DFT results

crystal; symmetry; case; method; result
Co2Ni2Al3; R-3m; -; MEAM (force field); lowest ω_opt(Γ) (< 0 if imaginary) 69.58 cm^-1
monoclinic HfGeSiO₆; P2; -; HSE06@PBE; calculated band-gap energy 6.3 eV
tetragonal GaRu₂EuAs; I4mm; (001) in-plane biaxial strain of +0.75%; DFT-PBE; perpendicular strain ε_⊥ along the (001) normal -0.761 %
Cu3Au-type Ir₃Ta; -; -; DFT-PBEsol; bulk modulus K 359 GPa